1. B19 AuCd (space group Pmma): r2SCAN bulk modulus B 104 GPa
2. orthorhombic Mg2HgS3 (space group No. 43): r2SCAN+rVV10 volume 23 Å^3/atom
3. wurtzite-stannite Cu2ZnSiS4: first-order quasi-harmonic phonons in HSE06 (with r2SCAN's k-mesh correction) highest linear CTE in any direction at room temperature from HSE06 14.9 ppm/K
4. monoclinic Mg4Ag2In5 (space group No. 10): Meep, on r2SCAN dense L/S contrast of the mask 95.7 %, mask-induced best-focus difference between two pitches 21.1 nm